At the DFT (PBEsol) level, beta-Y2Si2O7 (C2/m) (+1.5% biaxial strain in the (100) plane) shows a calculated E_gap of 4.8 eV.
At the HISS+SOC level, delta-Sb₂Te (+3% (0001) biaxial strain, out-of-plane dimension fixed) (remark: doubtful) shows a calculated E_gap of 0.3 eV.